amorphous InGaZnO4, Zn atom (bonded to 5 O; 3.94 Å from the defect) at interstitial H (charge -1; as a hydroxyl; nearest metals Ga at 2.5 Å, Zn at 2.7 Å, In at 3.0 Å, In at 3.2 Å and Zn at 3.6 Å)
functional: r2SCAN
remark: such values missed their lab check; a learned potential made the glass; metals trap two of the electrons, and in HSE06 such forms are almost never as stable as charge +1; includes a lasting rearrangement of the glass
⁶⁷Zn quadrupolar coupling constant C_Q: 22.4 MHz
asymmetry parameter η of the electric field gradient tensor: 0.73